Calculated properties

We ran hybrid DFT (HSE06) on Hg2As3I in C2/c and found that its calculated E_gap is 1.37 eV.
When Zn3WO6 in R3 is calculated with hybrid DFT (HSE06), the calculated E_gap is 4.23 eV.